DFT results

Pb₅CdSe₆ (No. 12); MACE-MPA-0 (machine-learned potential); softest optical mode frequency at q = 0 (negative if unstable) 31.30 cm⁻¹
EuTiO₃Cl, thin (100)-oriented layer, ≈9 Å thick, O → Se substitution at the outermost O sites; r²SCAN; net magnetic moment μ 1.0 μB/atom
Hf₄IrAu (No. 123); PBEsol; N(E) within ~0.2 eV of E_F 0.521 states/eV per atom; Hill shear modulus 62.58 GPa; aggregate Young's modulus Y (VRH) 166.0 GPa; elastic constant C11 224.6 GPa; elastic constant C12 132.6 GPa; elastic constant C13 132.3 GPa
Zr₃Pd₄As₄ (No. 121); HSE06; D_calc 7.521 g cm⁻³; mean nearest-neighbour (NN) spacing 2.603 Å; lattice parameter a 6.080 Å; length of lattice vector c 11.94 Å; mean interatomic distance between palladium and its 7 nearest neighbouring atoms 2.618 Å
MgLa₁₄Bi (No. 123), neutral La vacancy (site 3 of 5), periodic cell with 32 atoms; r2SCAN+D3(BJ)+SOC; N(E) within ~0.4 eV of E_F 1.414 states/eV per atom
CaRh2Ge2 (I4/mmm), neutral Ge interstitial, 25-atom cell; r2SCAN+SOC; N(E) within ~0.4 eV of E_F 0.396 states/eV per atom
La₃PAs₂ (001) surface (No. 71), 19.3 Å thick layer; LDA; N(E) within ~0.2 eV of E_F 0.246 states/eV per atom
Ti₄IrCo (No. 123); optB86b-vdW; N(E) within ~0.4 eV of E_F 0.814 states/eV per atom; largest single-site spin moment (m_max) 0.000 μ_B
MgLa₂P₂, thin (100)-oriented layer, roughly 12 angstroms thick, using the ordered phase's crystallographic axes, outermost lanthanum atoms replaced by yttrium; HSE12s; calculated band gap 0.0 eV
Sn₄S₄Se₃Te (No. 8), In at the Sn position (site 3 of 3), 1 of 8 replaced; r²SCAN; lattice parameter a 13.09 Å; b 7.615 Å; length of lattice vector c 7.645 Å; mean distance between the dopant and its 6 nearest neighbours 2.711 Å; volume change per atom -0.628 %
Cu₇Zn (No. 225), neutral Cu antisite on the Zn site, periodic cell with 32 atoms; HSE03; N(E) within ~0.4 eV of E_F 0.231 states/eV per atom
Y₄ScSb₅ (No. 87); PBEsol; formation energy per atom -1.2 eV per atom
Ag2CuSnS4 (I-4), In substituting for Sn, 1 in 4; PBEsol; substitution energy 0.2 eV
ScZr₂Zn₆, thin (101̄0)-oriented layer, thickness ≈ 13 Å, indexed as {11-20} in the underlying hexagonal cell; HISS; N(E) within ~0.2 eV of E_F 0.673 states/eV per atom
Fe (0001) surface (No. 166), 7.7 Å thick layer; PBEsol; net magnetic moment μ 0.5 μB/atom
α-Sr₂VO₄; PBEsol+DMFT; largest long-lived d-shell local moment in the paramagnetic state 0.696 μ_B; max. d-shell μ_inst 1.576 μ_B
RaPo (001) surface (No. 225), 14.6 Å thick layer; HSE12; IP 4.7 eV
Al2SiTe (I-42d), (110) surface, 18.9 Å film; HSE06; CBM depth below vacuum 4.2 eV
Cu₈Sb (No. 139); r²SCAN; lattice parameter a 7.802 Å; length of lattice vector c 3.754 Å
InAuNiSn (010) surface (No. 12), 6.2 Å thick layer; r²SCAN; calculated band gap 0.0 eV
Cd₂GeSe₄ (No. 42); HSEsol; absorption edge at α = 10 μm⁻¹ 3.053 eV; reflectance at 589 nm 21.58 %; index of refraction at 589 nm 2.735; k (589 nm) 0.003; index of refraction at 193 nm 1.998; k (193 nm) 1.651
cubic Laves phase YbPt₂; HSE12s; N(E) within ~0.4 eV of E_F 0.495 states/eV per atom
Ta₂Sn₂S₇Se (No. 156); r2SCAN+D3(BJ); lattice parameter a 3.530 Å; length of lattice vector c 23.92 Å
Ti₃MoC₃N (112̄0) surface (No. 160), 4.5 Å thick layer; r²SCAN; surface energy 3.4 J/m^2